Calculated properties

r2SCAN+U gives AlFeCu2O4 [Pmn2_1] a mass density of 4.95 g/cc and an energy above the lowest-energy combination of other phases of 158 meV atom⁻¹.
r2SCAN+rVV10 predicts that Sb8Se9S3 [P-1] has a mass density of 5.44 g/cc, an energy above the lowest-energy combination of other phases of 3 meV atom⁻¹ and an energy of cohesion of 3.09 eV atom⁻¹.
r2SCAN predicts that Heusler SnHfRu2 [Fm-3m] has a mass density of 12.63 g/cc, an energy of cohesion of 6.24 eV atom⁻¹ and a DOS(EF) of 0.035 per eV per atom.
r2SCAN predicts that Sc4TiTaMo4C10 [R3m] has a mass density of 6.89 g/cc, an energy above the lowest-energy combination of other phases of 10 meV atom⁻¹, an energy of cohesion of 6.93 eV atom⁻¹ and a DOS(EF) of 0.43 per eV per atom.
r2SCAN predicts that Zn2Cu9Si2 [I-43m] has a mass density of 8.08 g/cc, an energy above the lowest-energy combination of other phases of 65 meV atom⁻¹, an energy of cohesion of 3.67 eV atom⁻¹ and a DOS(EF) of 0.16 per eV per atom.
r2SCAN predicts that Fe5B6 [Cmmm] has a mass density of 6.60 g/cc, an energy above the lowest-energy combination of other phases of 54 meV atom⁻¹, an energy of cohesion of 5.68 eV atom⁻¹ and a DOS(EF) of 0.47 per eV per atom.
PBEsol predicts that Ru2MoTi [Fm-3m] has a mass density of 10.01 g/cc, an energy above the lowest-energy combination of other phases of 233 meV atom⁻¹ and a DOS(EF) of 1.60 per eV per atom.
r2SCAN predicts that Ca3B7C11 [Amm2] has a mass density of 2.25 g/cc, an energy of cohesion of 6.62 eV atom⁻¹ and a DOS(EF) of 0.198 per eV per atom.
r2SCAN gives hexagonal Laves phase Co2Mg a mass density of 6.00 g/cc, an energy of cohesion of 3.68 eV atom⁻¹ and a DOS(EF) of 0.77 per eV per atom.
r2SCAN+U predicts that Hf2Fe4PbSr4Ba4O16Br6 [P-4m2] has a mass density of 5.83 g/cc and an energy above the lowest-energy combination of other phases of 44 meV atom⁻¹.
r2SCAN gives LuHfCN [P4/mmm] a mass density of 12.29 g/cc, an energy above the lowest-energy combination of other phases of 67 meV atom⁻¹, an energy of cohesion of 7.28 eV atom⁻¹ and a DOS(EF) of 0.06 per eV per atom.
r2SCAN gives ZnCo8Fe4Mn3 [Pm-3m] a mass density of 8.34 g/cc, an energy above the lowest-energy combination of other phases of 48 meV atom⁻¹, an energy of cohesion of 4.38 eV atom⁻¹ and a DOS(EF) of 0.72 per eV per atom.